DFT results

## Cd₂Hg₂Te₅Zn [I4̄m2]
DFT (PBEsol) results
remark: doubtful: differences from other cells or methods may come from unequal k-meshes, smearings or other settings
shear modulus (Hill average): 15.11 GPa
Young's modulus (Hill average): 40.57 GPa
elastic constant C11: 67.26 GPa
elastic constant C12: 25.32 GPa
elastic constant C13: 36.94 GPa
elastic constant C33: 54.84 GPa

## Ca₂F₂Se [P3̄m1]
SevenNet-l3i5 (machine-learned potential) results
shear modulus (Hill average): 32.01 GPa
Young's modulus (Hill average): 80.37 GPa
elastic constant C11: 86.58 GPa
elastic constant C12: 29.44 GPa
elastic constant C13: 39.60 GPa
elastic constant C33: 108.4 GPa

## Al₄CoNiRu₂ [P4mm]
MACE-MPA-0 (machine-learned potential) results
shear modulus (Hill average): 106.5 GPa
Young's modulus (Hill average): 267.6 GPa
elastic constant C11: 303.2 GPa
elastic constant C12: 124.9 GPa
elastic constant C13: 116.3 GPa
elastic constant C33: 327.1 GPa

## HgPb₂SSe₂ [Cmc2₁]
DFT-LDA results
shear modulus (Hill average): 23.03 GPa
Young's modulus (Hill average): 59.22 GPa
Poisson's ratio (Hill average): 0.286
longitudinal speed of sound in a polycrystal: 2.996 km/s
transverse speed of sound in a polycrystal: 1.641 km/s
elastic Debye temperature: 183.8 K

## Li2CaAsP [I4mm]
PET-MAD-S 1.6 (machine-learned potential) results
shear modulus (Hill average): 44.20 GPa
Young's modulus (Hill average): 101.9 GPa
elastic constant C11: 131.8 GPa
elastic constant C12: 6.08 GPa
elastic constant C13: 12.96 GPa
elastic constant C33: 113.4 GPa

## Al₂C₂NbZr₃ [P3m1]
MACE-MPA-0 (machine-learned potential) results
shear modulus (Hill average): 81.85 GPa
Young's modulus (Hill average): 204.8 GPa
elastic constant C11: 237.3 GPa
elastic constant C12: 84.50 GPa
elastic constant C13: 84.91 GPa
elastic constant C33: 250.5 GPa

## Al₄As₃GaN₂ [I4̄m2], lattice parameters set to InAl₄N₂As₃ values
r2SCAN meta-GGA results
shear modulus (Hill average): 57.84 GPa
Young's modulus (Hill average): 142.0 GPa
elastic constant C11: 170.5 GPa
elastic constant C12: 43.01 GPa
elastic constant C13: 60.25 GPa
elastic constant C33: 119.5 GPa

## SSn₅Te₄ [C2/m]
PET-MAD-S 1.6 (machine-learned potential) results
shear modulus (Hill average): 20.96 GPa
Young's modulus (Hill average): 53.56 GPa
Poisson's ratio (Hill average): 0.278
longitudinal speed of sound in a polycrystal: 3.339 km/s
transverse speed of sound in a polycrystal: 1.852 km/s
elastic Debye temperature: 195.8 K